First-principles data

hydroxylated w-ZnO(0001) with a bridging OH coverage of 5.6 nm⁻², surface O atom (bonded to Zn, and to In of the adsorbate; accepting an H bond from O; 0.6 Å above the adsorbate-free surface's top heavy atom) beside the adsorbed product of the step O-In(NMe2)2* + H2O → O-In(NMe2)(OH)* + HNMe2 (earlier: In(NMe2)3 monomer binds at O-H and loses NMe2 as HNMe2), 0.92 nm⁻² coverage by r2SCAN ΔSCF on r2SCAN+rVV10 geometries (remark: its lab check passed, but had no case like this; the slab has an unscreened polarization field; the product may have lower forms) => final-state component of the O 1s CLS (referenced to the substrate line) 0.00 eV